At the r2SCAN+SOC level, BaAgZn2 in R-3m shows a formation energy of -0.21 eV/atom.